Al2Ag2S3Te (C2, monoclinic), under uniaxial strain of +0.8% in the [001] direction by DFT-r2SCAN -> volume 23.3 Å³ per atom
AsSbSTe2 (Imm2) by OFR2 -> density of states within about 0.2 eV of the Fermi level 0.596 states/eV per atom